compound & symmetry & system & theory & result \\
\hline
bismuth chloride (BiCl3) & - & two-dimensional structure, uniaxial strain of -1.6% in the sheet plane, transverse to the shortest primitive vector & GGA-PBE & strain energy 0.618 meV/atom; uniaxial membrane stress (negative in compression) -0.121 N/m \\
Li2TaSbO6 & R3 & - & revPBE & formation energy from the elements -2.02 eV/atom \\